First-principles data

Formula; Space group; System; Theory; Remark; Average electron effective mass [m₀]; experiment
In4P3As; #38; -; DFT-PBEsol; -; 0.04; -
BaPbHf2O6; #8; -; mBJ; -; 0.87; -
delta-GaSe; #186; ε = +1% along [11-20], all other strain components zero; r2SCAN+D3(BJ); -; 0.14; unstrained GaSe (phase not stated): electron mass = 0.3 m_e (along c, direct-gap conduction band minimum)
ilmenite-type LiNbO3; -; -; DFT (r2SCAN); doubtful; 2.60; -